Calculated properties

Experimentally, AlO3Y (perovskite, Pnma) has a formation enthalpy of -1813.4 kJ/mol, or -3.7589 eV/atom (298 K). PBEsol gives cubic perovskite AlO3Y a formation energy of -3.28 eV per atom.